Calculated properties

Q: What does r2SCAN meta-GGA give for Sr4LaO(BO3)3 (space group Cm)?
A: The gap slope with pressure is 53.2 meV/GPa, the theoretical gap slope with log volume is -4.87 eV, the theoretical least direct gap slope with log volume is -4.87 eV and the hydrostatic bulk modulus is 91.6 GPa.

Q: What does r2SCAN+rVV10 give for C4H5N3I2 (space group P-1)?
A: The gap slope with pressure is -6.3 meV/GPa, the theoretical gap slope with log volume is 0.07 eV, the theoretical least direct gap slope with log volume is -0.51 eV and the hydrostatic bulk modulus is 10.6 GPa.